Simulation summary

| formula | space group | case | method | remark | isotropic ⁶⁹Ga hyperfine coupling a [MHz] | axial ⁶⁹Ga hyperfine coupling b (A∥ = a + 2b) [MHz] |
|---|---|---|---|---|---|---|
| wurtzite gallium mononitride | #186 | interstitial Li atom complexed with Fe replacing Ga (Li_i–Fe_Ga), charge +1, spin 5/2, about Cs symmetry, nucleus: Ga with 4 N at 1.94 to 1.95 Å, 3.19 Å from the atom with the most spin, mean of 2 alike, the higher in isotropic coupling's size of 2 such | DD-PBE0 on HSE06 geometries | the isotropic part lacks core polarization | 6.91 | 1.04 |